First-principles data

At the r2SCAN level, the (001) surface of Sr4ZrTi3O12 (P4/mmm) (ending in SrO over TiO2, SrO, TiO2, SrO and TiO2, from the bulk band edges) shows an ionization potential of 3.8 eV.